Calculated properties

1. clean Ru(0001), reaction [C7H5O]* + HfCp(NMe2)3 → NMe2* + [C7H5O]Hf(C5H5)(NMe2)2* (HfCp(NMe2)3 = (cyclopentadienyl)tris(dimethylamido)hafnium) at a full inhibitor layer of benzaldehyde (bound by benzaldehyde → C7H5O* + ½ H2; 2.5 per nm²), less one molecule per cell,, lateral cell area: 1.57 nm²: r2SCAN+rVV10 (remark: an unconfirmed saddle) Bader net atomic charge of the reacting Ru at the saddle point 0.07 e, Bader net atomic charge of the reacting O at the saddle point -1.20 e, Bader net atomic charge of the reacting Hf at the saddle point 2.40 e, Bader net atomic charge of the reacting N at the saddle point -1.18 e